Computed values

r2SCAN+rVV10 gives orthorhombic Ca2NbO3N [Pca2_1, #29] a calculated least direct gap of 2.30 eV.